| Crystal | Space group | Case | Functional | Remark | Result |
|---|---|---|---|---|---|
| dissociation of adsorbed CH2CCHC(CH2)O into adsorbed CH2C(O)CHCCH and H on Mo(110) | - | - | optB88-vdW//rev-vdW-DF2 | the same calculation in rev-vdW-DF2 missed its lab check | Ea from the adsorbed reactant 0.46 eV |
| dissociation of adsorbed O3 into adsorbed O2 and O on Ir(211) | - | - | harmonic transition-state theory on RPBE//rev-vdW-DF2 | a stray imaginary mode, so a lower structure may lie near; it probably has a faster way to split; no saddle, as the path falls straight to the products | log10(kf/s⁻¹) at 200 °C 12.1; log10(kf/s⁻¹) at 300 °C 12.1; log10(kf/s⁻¹) at 400 °C 12.1 |
| Al2Au | Fm-3m, #225 | interstitial F atom, preferred site, F with 2 Al nearest neighbors, HF as F source and H2 as by-product | r2SCAN | not checked against measurements | solution energy without ZPE correction 0.83 eV; zero-point-corrected energy of solution ΔE_sol 0.77 eV |
| gas-phase reaction NiHBr → Ni + HBr | - | - | transition-state theory on r2SCAN-D4//PBE0-D3(BJ) | not checked against measurements; the saddle lies below the separated products; a ground state's spin is unsure; the program warned about an electronic state | log10(k∞/s⁻¹) at 200 °C -9.5; log10(k∞/s⁻¹) at 300 °C -5.3; log10(k∞/s⁻¹) at 400 °C -2.3 |
| polar orthorhombic (space group No. 29) HfO2 co-substituted with Gd (6.25% of cation sites) and Ce (3.12% of cation sites) plus compensating O-site vacancies (1.56% of O sites) | - | σ = 0, single SQS configuration, Hf29Gd2CeO63 | LDA | not checked against measurements | Hill-averaged bulk modulus 228 GPa; arithmetic mean of the Voigt and Reuss shear moduli 106 GPa |
| amorphous InGaZnO4 of low density (5.24 g/cm³) | - | In atom (bonded to 5 O; 3.52 Å from the defect) at an O vacancy (charge +2; the missing O was bonded to 1 In, 1 Ga and 1 Zn; nearest metals In at 2.2 Å, Zn at 2.7 Å, Ga at 2.8 Å, Zn at 3.0 Å and Zn at 3.2 Å) | LAK on r2SCAN geometries | such values missed their lab check, which had only other elements; a learned potential made the glass; the sign means little, as η is near 1 | C_Q(¹¹⁵In) 147 MHz |
| entrance-channel complex of the gas-phase RuCl4 + CH3OH → Ru(CH3O)Cl3 + HCl protolysis | - | singlet spin state | ωB97M-V//ωB97X-D3(BJ) | not checked against measurements; a ground state's spin is unsure | ΔH(298 K) relative to separated reactants -67.8 kJ mol⁻¹ |
| the reaction Ru(acac)2(CO)* → Ru(acac)2* + CO* on Ru(10-11) | - | acac: acetylacetonate | harmonic transition-state theory on r2SCAN+rVV10//rev-vdW-DF2 | the same calculation in rev-vdW-DF2 missed its lab check on barriers; an earlier saddle may be higher; no saddle was found on the path | log10(kf/s⁻¹) at 200 °C 9.8; log10(kf/s⁻¹) at 300 °C 10.7; log10(kf/s⁻¹) at 400 °C 11.3; base-10 logarithm of the per-site reverse rate constant in s⁻¹ at 300 °C and unit coverages 10.3 |
| hydroxylated monoclinic HfO2(001), with 7.6 bridging OH per nm² | - | Sn atom (in C6H18N3Sn; bonded to 3 N, and to 3 O of the surface) of the adsorbed product of the step O-H* + Sn(NMe2)4 → O-Sn(NMe2)3* + HNMe2, coverage 0.95 per nm² | r2SCAN ΔSCF on r2SCAN+rVV10 geometries | its lab check passed, but had no case like this; its calibration, in a metal, may not carry over; the product may have lower forms | Sn 3d5/2 core-electron binding energy (CEBE) from the adsorbate-free substrate's vacuum level on a scale anchored to one measured line 491.09 eV |
| gas-phase reaction AlH2(NiPr2) → AlH2(NHiPr) + propene | - | - | transition-state theory on PBE0-D3(BJ) | not checked against measurements | log10(k∞/s⁻¹) at 200 °C -17.8; log10(k∞/s⁻¹) at 300 °C -12.3; log10(k∞/s⁻¹) at 400 °C -8.4 |
| 2,2,6,6-tetramethyl-3,5-heptanedione (enol) adsorbed on bare Cu2O(111) | - | intact molecule, surface coverage 0.81 nm^-2 | HSE06-D3//r2SCAN+rVV10 | at best metastable, as a reacted form is lower in r2SCAN+rVV10 | E_slab+ads − E_slab − E_ads,free -1.64 eV |
| the reaction OH* → H* + O* on Ru/Si-terminated CsCl-type RuSi(110) | - | - | harmonic transition-state theory on rev-vdW-DF2 | this method missed its lab check on barriers | log10(kf/s⁻¹) at 200 °C 1.4; log10(kf/s⁻¹) at 300 °C 3.3; log10(kf/s⁻¹) at 400 °C 4.7; base-10 logarithm of the per-site reverse rate constant in s⁻¹ at 300 °C and unit coverages 2.6 |